Calculated properties

SnTaS<sub>4</sub>, 2D sheet by GGA-PBE → length of lattice vector a 3.565 angstrom, cell length b 6.516 angstrom, average nearest-neighbor distance ⟨d<sub>NN</sub>⟩ 2.500 angstrom, z<sub>max</sub> − z<sub>min</sub> of the atomic positions 2.881 angstrom, shortest Sn–X distance (X in the first shell) 2.616 angstrom, largest Sn–ligand distance in the first coordination shell 2.662 angstrom
Al<sub>3</sub>InZn<sub>2</sub>O<sub>8</sub> (Cm), -1% [100] uniaxial strain by GGA-PBE → length of lattice vector a 17.09 angstrom, cell length b 3.187 angstrom, length of lattice vector c 5.563 angstrom, density 5.012 g/cm^3, average nearest-neighbor distance ⟨d<sub>NN</sub>⟩ 1.924 angstrom, shortest O–X distance (X in the first shell) 1.832 angstrom